Computed values

r2SCAN+rVV10 run on freestanding (111)-oriented nonpolar Pbcn HfO2 thin film with a thickness of 5 cation layers, hkl for a 4.9 × 5.7 × 5.2 Å cell, ε_biax = -3%, bare (remark: not checked against measurements; it may have no barrier to the lower form; only metastable) finished: in-plane surface stress τ in the direction of the 6.93 Å cell vector (positive in tension) = 7.86 N/m, diagonal component of the surface stress tensor perpendicular to the 6.93 Å lattice vector (tension taken as positive) = 8.98 N/m, absolute shear surface stress along the 6.93 Å lattice vector = 2.54 N/m